compound; space group; measured; method; remark; net magnetic moment [μB/atom]
BiN2Nd2; I4/mmm; -; r2SCAN+rVV10; 4f moments left out; 0.35
C2LaN2Th3; R-3m; -; r²SCAN; -; 0.00
actinium(III) oxide (Ac2O3); C2/m; -; GGA-PBEsol; -; 0.00
AlBeO6ScTi; P21/c; -; r²SCAN; -; 0.00
MoTi2Zr; Fm-3m; -; r²SCAN; -; 0.65
GaSiCN; R3m; -; r²SCAN; -; 0.00
AuZn2; I4/mmm; -; r²SCAN; -; 0.00
Rb6Er8O12(O2)3; P-1; -; r2SCAN0; 4f moments left out; 0.00
IrNaO2; R-3m; -; r²SCAN; -; 0.00
CuZn2GaTe4; I-42m; -; r²SCAN; -; 0.00
Ge2PbSSeSn2Te3; R3m; -; r2SCAN+rVV10; -; 0.00
BiLi2SbSe4; P21/m; -; r2SCAN+rVV10; -; 0.00
Au2CsZn; R-3m; -; r²SCAN; -; 0.00
Au3PbRbSi2Te6; P312; -; r2SCAN+rVV10; -; 0.00
N3NiSc4; P4mm; -; LDA; -; 0.00
distrontium iridium tetroxide (Sr2IrO4); Pbam; Sr2IrO4 (K2NiF4 type): saturation moment per atom 0.02 μB (in a saturating field, weak ferromagnetism of canted antiferromagnet, isothermal magnetisation); r²SCAN; -; 0.00
Ni4Be4P; R3m; -; r²SCAN; -; 0.00
Hf4B2N3; P-3m1; -; r²SCAN; -; 0.00
dihafnium nitride (Hf2N); R-3m; -; rev-vdW-DF2; -; 0.00
Pt4Si3Zn; R3; -; GGA-PBEsol; -; 0.00
yttrium platinum borocarbide (YPt2B2C); I4/mmm; -; r²SCAN; -; 0.00
Al2GaS5Tl; Pna21; -; r²SCAN; -; 0.00
Ag2O10PTi2V; Pna21; -; r2SCAN+rVV10; -; 0.00
Ge2Mo2N5; P63/mmc; -; r²SCAN; -; 0.00